{"compound": "GdAuIn", "space_group": "P-62m, No. 189", "system": "+4.5% shear deformation between [11-20] and [0001]", "method": "PBE", "remark": "doubtful", "density of electronic states g(E) within roughly 0.2 eV on either side of the Fermi level [states/eV per atom]": 0.511, "spin polarization near E_F [%]": -24.89}
{"compound": "MgAu4Sn", "space_group": "F-43m", "system": "on the lattice of MgCu4Sn", "method": "optB88-vdW", "density of electronic states g(E) within roughly 0.2 eV on either side of the Fermi level [states/eV per atom]": 0.246}
{"compound": "Si5C4Ge", "space_group": "R3m", "system": "at 5 GPa", "method": "revTPSS", "density of electronic states g(E) within roughly 0.2 eV on either side of the Fermi level [states/eV per atom]": 0.229}
{"compound": "Fe3PtNi2", "space_group": "C2/m, No. 12", "system": "(001) plane strained biaxially by +3%, remaining dimensions unchanged", "method": "revPBE", "density of electronic states g(E) within roughly 0.2 eV on either side of the Fermi level [states/eV per atom]": 0.671, "spin polarization near E_F [%]": -53.20, "maximum spin magnetic moment on a single atom [μ_B]": 2.912}